DFT results

Calculations on the reaction N-[C2H6ClSi]* + MoO2Cl2 → N-MoOCl2(O[C2H6ClSi])* at a full inhibitor layer of dichlorodimethylsilane (bound by SiMe2Cl2 + H* → SiC2H6Cl* + HCl; 2.6 per nm²), less one molecule per cell, on a-Si3N4 slab terminated by NH2 (4.3 nm⁻²) and NH (4.3 nm⁻²) (1.16 nm² cell) with HSE06-D3(BJ)//r²SCAN+rVV10 (remark: not checked against measurements; its edge-sharing tetrahedra may be unusually reactive; one patch of a glass that a learned potential made; the slab has a lower form) yield a transition-state energy relative to the separated reactants of 1.36 eV, an Ea from the adsorbed state of 2.84 eV and a reaction energy to the adsorbed products, relative to the separated reactants of -0.87 eV.

With HSE06-D3(BJ)//r²SCAN+rVV10, we obtain for the reaction O-H* + MoCl5 → O-MoCl4* + HCl at a full inhibitor layer of butylphosphonic acid (bound by BuPO3H2 + OH* → PC4H10O3* + H2O; 3.4 per nm²) on amorphous TiO2 with 4.1 OH per 100 Å² of surface (1.46 nm² cell) (remark: not checked against measurements; from a constrained structure, not a true saddle; one patch of a glass that a learned potential made) a transition-state energy relative to the separated reactants of 1.78 eV, an Ea from the adsorbed state of 2.69 eV and a transition-state destabilization by the inhibitor (positive if raised), inhibited minus uninhibited surface at their respective best sites of 2.90 eV.

With optB88-vdW//r²SCAN+rVV10, we obtain for the reaction [C7H7N]H* + Hf(NMe2)4 → [C7H7N]Hf(NMe2)3* + HNMe2 (Hf(NMe2)4 = tetrakis(dimethylamido)hafnium) at a full inhibitor layer of p-toluidine (bound by toluidine → C7H8N* + ½ H2; 2.0 per nm²) on clean tungsten (110) surface (1.48 nm² cell) (remark: not checked against measurements) a transition-state energy relative to the separated reactants of -0.39 eV, an Ea from the adsorbed state of 0.73 eV, a reaction energy to the adsorbed products, relative to the separated reactants of -0.93 eV and an energy of the separated products relative to the separated reactants of -0.50 eV.

With r²SCAN+rVV10, we obtain for the reaction C4H9S* + H2 → BuSH + H* at a full inhibitor layer of butanethiol (bound by BuSH → C4H9S* + ½ H2; 5.7 per nm²) on clean ruthenium (0001) surface (1.57 nm² cell) (remark: this method missed its lab check on layers' densities and losses; a higher saddle may lie on the way; a lower path may exist; the saddle may be that of another motion) a transition-state energy relative to the separated reactants of 0.68 eV and a highest barrier measured from an on-path minimum of 1.36 eV.

Calculations on the reaction O-H* + WF6 → O-WF5* + HF on amorphous HfO2 with 6.7 OH per nm² (1.19 nm² cell) with r²SCAN+rVV10 (remark: this method missed its lab check on barriers; a higher saddle may lie on the way; a lower path may exist; one patch of a glass that a learned potential made) yield a transition-state energy relative to the separated reactants of -1.26 eV.

With optB88-vdW//r²SCAN+rVV10, we obtain for the reaction [C4H10O3P]* + Ru(chd)(CO)3 → [C4H10O3P]Ru(chd)(CO)2* + CO (Ru(chd)(CO)3 = tricarbonyl(1,3-cyclohexadiene)ruthenium) at a full inhibitor layer of butylphosphonic acid (bound by BuPO3H2 + OH* → PC4H10O3* + H2O; 0.7 per nm²) on SiOCH, modeled as methylated amorphous SiO2 with 2.8 Si-CH3 and 1.4 OH per nm² (1.45 nm² cell) (remark: not checked against measurements; an unconfirmed saddle; one patch of a glass that a learned potential made; the slab may have a lower form) a transition-state energy relative to the separated reactants of 1.53 eV and an Ea from the adsorbed state of 2.42 eV.

With r²SCAN+rVV10, we obtain for the reaction Si2Cl6 → SiCl3* + SiCl3* on bare TiN(100) (1.16 nm² cell) (remark: this method missed its lab check on barriers) a transition-state energy relative to the separated reactants of -2.48 eV.

Calculations on the reaction Ru(EtCp)2 → C14H17Ru* + H* (by C-H scission; Ru(EtCp)2 = bis(ethylcyclopentadienyl)ruthenium) at a full inhibitor layer of acetic acid (bound by AcOH + OH* → C2H3O2* + H2O; 5.7 per nm²) on native oxide of Co metal (wurtzite CoO(0001) model, 5.7 bridging OH groups per nm²) (1.40 nm² cell) with rev-vdW-DF2//r²SCAN+rVV10 (remark: not checked against measurements; a higher saddle may lie on the way; this method nearly closes the oxide's gap) yield a transition-state energy relative to the separated reactants of 2.07 eV, an Ea from the adsorbed state of 2.62 eV and a transition-state destabilization by the inhibitor (positive if raised), inhibited minus uninhibited surface at their respective best sites of 1.87 eV.

Calculations on the reaction Hf(NEtMe)4 → C12H31HfN4* + H* (by C-H scission; Hf(NEtMe)4 = tetrakis(ethylmethylamido)hafnium) at a full inhibitor layer of acetylacetone (enol) (bound by Hacac → C5H7O2* + ½ H2; 2.7 per nm²) on clean copper (111) surface (1.48 nm² cell) with rev-vdW-DF2//r²SCAN+rVV10 (remark: not checked against measurements; the inhibitors move aside, over an unknown barrier) yield a transition-state energy relative to the separated reactants of 0.66 eV, an Ea from the adsorbed state of 1.57 eV and a transition-state destabilization by the inhibitor (positive if raised), inhibited minus uninhibited surface at their respective best sites of 1.42 eV.

Calculations on the reaction MoO2Cl2 → MoO2Cl* + Cl* at a full inhibitor layer of hexanethiol (bound by HexSH → C6H13* + S* + ½ H2; 2.6 per nm²) on clean molybdenum (110) surface (1.54 nm² cell) with r²SCAN+rVV10 (remark: not checked against measurements; a higher saddle may lie on the way; from a constrained structure, not a true saddle; the inhibitors move aside, over an unknown barrier) yield a transition-state energy relative to the separated reactants of -2.27 eV and an Ea from the adsorbed state of 0.23 eV.

With rev-vdW-DF2//r²SCAN+rVV10, we obtain for the reaction O-[C3H9Si]* + MoCl5 → O-MoCl4* + [C3H9Si]Cl at a full inhibitor layer of (dimethylamino)trimethylsilane (bound by SiMe3(NMe2) + H* → SiC3H9* + C2H7N; 2.7 per nm²), less one molecule per cell, on amorphous Al2O3 with 7.2 OH per nm² (1.11 nm² cell) (remark: not checked against measurements; one patch of a glass that a learned potential made; the slab has a lower form) a transition-state energy relative to the separated reactants of 0.28 eV, an Ea from the adsorbed state of 1.49 eV, a reaction energy to the adsorbed products, relative to the separated reactants of -1.56 eV and an energy of the separated products relative to the separated reactants of -1.15 eV.

Calculations on the reaction Si-CH3 + HF → Si-F + CH4 of one molecule with one Si-CH3 bond in organosilicate glass (SiCOH) with CH3/Si = 1 (Si22C22O33H66 model) (lowest found in a search over such bonds) with rev-vdW-DF2 on r²SCAN+rVV10 geometries (remark: barely checked against measurements; the glass is a bond-switching model; probably about 0.2 eV too low, to judge by coupled cluster on molecules) yield a TS energy (relative to the isolated molecule and bare glass) of 1.23 eV.

Calculations on the reaction Si-C + HF → Si-F + H-C of one molecule with one Si-C bond in amorphous hydrogenated silicon carbide (a-SiC:H) containing 42 at.% hydrogen (Si40C44H60 model) (at one 1.91 Å bond picked for a low product, with the attacked Si bonded to 1 H and 3 C, and the leaving C to 1 H and 3 Si at angles of 101°, 103° and 131° to the bond) with rev-vdW-DF2 on r²SCAN+rVV10 geometries (remark: barely checked against measurements; the glass is a bond-switching model; probably about 0.2 eV too low, to judge by coupled cluster on molecules) yield a TS energy (relative to the isolated molecule and bare glass) of 1.14 eV and an activation energy relative to the molecule's lowest-energy state next to the bond of 1.35 eV.

Calculations on the reaction O-H* + Ru(tmm)(CO)3 → O-Ru(CO)3(tmm·H)* (Ru(tmm)(CO)3 = tricarbonyl(trimethylenemethane)ruthenium) at a full inhibitor layer of 3-hexyne (bound by hexyne + H* → C6H11*; 2.8 per nm²), less one molecule per cell, on Cu2O(100) with 5.6 bridging OH per 100 Å² (model for the native oxide on copper) (1.43 nm² cell) with rev-vdW-DF2//r²SCAN+rVV10 (remark: not checked against measurements) yield a transition-state energy relative to the separated reactants of 0.99 eV, an Ea from the adsorbed state of 1.66 eV, a transition-state destabilization by the inhibitor (positive if raised), inhibited minus uninhibited surface at their respective best sites of 0.60 eV and a reaction energy to the adsorbed products, relative to the separated reactants of 0.36 eV.

With optB88-vdW//r²SCAN+rVV10, we obtain for the reaction [C2H3O2]H* + Hf(NMe2)4 → [C2H3O2]Hf(NMe2)3* + HNMe2 (Hf(NMe2)4 = tetrakis(dimethylamido)hafnium) at a full inhibitor layer of acetic acid (bound by AcOH + OH* → C2H3O2* + H2O; 3.9 per nm²), less one molecule per cell, on amorphous Ta2O5 with 4.7 OH per nm² (1.27 nm² cell) (remark: not checked against measurements; one patch of a glass that a learned potential made; the slab has a lower form) a transition-state energy relative to the separated reactants of -1.45 eV, an Ea from the adsorbed state of 0.27 eV, a reaction energy to the adsorbed products, relative to the separated reactants of -3.05 eV and an energy of the separated products relative to the separated reactants of -2.25 eV.

Calculations on the reaction O-H* + Ru(EtCp)2 → O-Ru(EtCp)* + EtCpH (Ru(EtCp)2 = bis(ethylcyclopentadienyl)ruthenium) at a full inhibitor layer of butanethiol (bound by BuSH + OH* → C4H9S* + H2O; 3.0 per nm²) on hydroxylated m-ZrO2(-111) with 4.5 × 10¹⁴ bridging OH/cm² (1.33 nm² cell) with rev-vdW-DF2//r²SCAN+rVV10 (remark: not checked against measurements; from a constrained structure, not a true saddle) yield a transition-state energy relative to the separated reactants of 2.85 eV, an Ea from the adsorbed state of 3.60 eV and a transition-state destabilization by the inhibitor (positive if raised), inhibited minus uninhibited surface at their respective best sites of 1.97 eV.

Calculations on the reaction Si-OH + HCl → Si-Cl + H2O of one molecule with one Si-OH bond in amorphous SiO2 containing one OH for every six silicon atoms (simulated as Si36O75H6) (lowest found in a search over such bonds) with r²SCAN+rVV10 (remark: barely checked against measurements; the glass is a bond-switching model; probably about 0.2 eV too low, to judge by coupled cluster on molecules) yield a TS energy (relative to the isolated molecule and bare glass) of 0.59 eV.

With rev-vdW-DF2 on r²SCAN+rVV10 geometries, we obtain for the reaction Si-O + H2O → Si-OH + H-O of one molecule with one Si-O bond in organosilicate glass (SiCOH) with CH2 as a quarter of its bridges (modelled as Si32C16O48H32) (at one 1.63 Å bond picked for a low transition state, with the attacked Si bonded to 4 O, and the leaving O to 2 Si at an angle of 134° to the bond) (remark: barely checked against measurements; the glass is a bond-switching model; probably about 0.2 eV too low, to judge by coupled cluster on molecules) a TS energy (relative to the isolated molecule and bare glass) of 0.77 eV and an activation energy relative to the molecule's lowest-energy state next to the bond of 1.27 eV.